When the ligand transfer F* + AlCl(CH3)2 → Cl* + AlF(CH3)2, which hands Cl to a top Al atom (originally bonded to 6 F; already with 1 Cl in place of as many F) on α-AlF3(01-12) at its sixfold site (1.92 nm² cell) is calculated with r2SCAN+rVV10 (remark: the ligand ends on another atom), the ΔZPE of reaction (separated reactants → separated products) is -0.01 eV.
When the reaction F* + H* → HF(g) (recombinative desorption) at facing atoms of two dimer rows (Si-F and Si-H) on clean Si(001)-(2×1) apart from the reaction site (surface cell area 2.36 nm²) is calculated with r2SCAN+rVV10 (remark: a state with two lone dangling bonds may have a lower, spin-polarized form), the zero-point energy correction to the reaction energy to the separated products is -0.05 eV.
When the etch step (*O)2SiF2 + HF(g) + NH3(g) → (*O)SiF3 + *OH + NH3(g) (HF breaking the Si-O back bond, with NH3 as the proton's relay; once the site has reacted with 1 HF) on amorphous SiO$_2$ with a surface concentration of 1.4 free –OH sites/nm² (1.45 nm² slab cell, reaction at the Si with starting bonds of 1.58 and 1.58 Å to F and 1.59 and 1.61 Å to O, of which the 1.59 Å one is cleaved) is calculated with r2SCAN+rVV10 (remark: one patch of a glass that a learned potential made; one site of one small amorphous model; other bonds change too; the product has a lower form; the surface is metastable, as it has a lower form), the ΔZPE of reaction (isolated reactants to isolated products) is 0.08 eV.
We ran r2SCAN+rVV10 on the ligand transfer F* + SnCl4 → Cl* + SnFCl3, which hands Cl to a top Al atom (originally bonded to 3 O and 3 F) on F-terminated α-Al$_2$O$_3$(0001) (15.3 F/nm²) (surface unit cell of 1.37 nm²) (remark: a surface atom is also pulled from its site; the product has a lower form) and found that its ΔZPE of reaction (separated reactants → separated products) is -0.03 eV.
We ran r2SCAN+rVV10 on the etch step (*Ge)Si(OH)3 + H(g) → *Ge• + SiH(OH)3(g) (H• breaking the last Si-Ge back bond, from the Si side) on H-terminated Ge(111) with one H per top-layer Ge atom (surface unit cell of 1.25 nm²) and found that its ΔZPE of reaction (separated reactants → separated products) is 0.20 eV.
When the reaction CoCp(CO)2 → Co(C5H5)(CO)* + CO* (dissociative adsorption) on bare Cu(110) (1.08 nm² cell) is calculated with r2SCAN+rVV10, the ΔE$_{ZPE}$ of the product state, referenced to the separated reactants is -0.08 eV.
When the etch step (*N)2(*NH)Si(OH) + HF(g) + NH3(g) → (*N)2SiF(OH)···*NH2 + NH3(g) (HF adding across the Si-N back bond (to *NH), with NH3 as the proton's relay) on β-Si$_3$N$_4$(0001) (OH: 6.0 nm⁻², NH: 6.0 nm⁻²) (1.50 nm² supercell) is calculated with r2SCAN+rVV10 (remark: the surface is metastable, as it has a lower form), the ΔZPE of reaction (isolated reactants to isolated products) is 0.16 eV.
When the reaction Si2H6(g) → SiH3* + SiH3* (dissociative adsorption; SiH3 goes to the Al adatom and SiH3 to the Al rest atom) at an adatom and the nearest rest atom (bare Al and bare Al) on 2×2 Al-adatom reconstruction of clean AlN(0001) (1.00 nm² surface cell) is calculated with r2SCAN+rVV10 (remark: one fragment hasn't reached its own site; other bonds change too; the product isn't quite the equation's), the zero-point correction to the energy of reaction, from isolated reactants to the product is 0.03 eV.
We ran r2SCAN+rVV10 on the etch step *HfBr2 + HBr(g) → *HfBr2-Br + H (on 1 O), where Br is shared with Hf (HBr splitting its H-Br bond; once the site has reacted with 2 HBr) on bare monoclinic HfO2(001) (1.06 nm² cell) (remark: other bonds change too; the product isn't quite the equation's; the surface is metastable, as it has a lower form) and found that its zero-point contribution to the reaction energy, referenced to the separated reactants and taken to the product is 0.15 eV.
When the etch step CCl4(g) → CCl3 (on 2 Rh) + Cl (on 3 Rh), where the CCl3 is held only through its Cl, with no bond from its C to the surface (CCl4 breaking its C-Cl bond) on bare Rh(111) (0.99 nm² cell) is calculated with r2SCAN+rVV10 (remark: a far lower form of the product probably exists; r2SCAN+rVV10's magnetism here may be an artefact), the zero-point contribution to the reaction energy, referenced to the separated reactants and taken to the product is -0.02 eV.
We ran r2SCAN+rVV10 on the reaction Zn-O + CH3OH → Zn-OCH3 + H-O of one molecule with one Zn-O bond in glassy InGaZnO$_4$ (for one 2.05 Å bond chosen for a low-energy transition state, attacked Zn bonded to 4 O, leaving O bonded to 2 Ga and 2 Zn at 99°, 113° and 126° to that bond) (remark: a learned potential made the glass; other bonds change too; the molecule falls apart with no barrier) and found that its ZPE correction to ΔE$_{rxn}$ (relative to the separated gas molecule and glass) is 0.13 eV.
When the reaction MgCp2 → Mg(C5H5)* + C5H5* (dissociative adsorption) on clean TiN(100) (surface cell area 1.16 nm²) is calculated with r2SCAN+rVV10 (remark: a structure isn't fully relaxed), the ΔE$_{ZPE}$ of the product state, referenced to the separated reactants is -0.04 eV.